Compound	Space group	Functional	Remark	ΔH_mix relative to InP (F-43m) and InAs (F-43m) [meV per atom]
In2AsP	P-4m2	LDA	doubtful: it includes the strain energy of another functional's geometry	6.508